DFT results

| Crystal | Space group | Theory | net spin moment [μB/atom] |
|---|---|---|---|
| Ni2SeBr2 | P6_3/mmc, hexagonal | r²SCAN+rVV10 | 0.00 |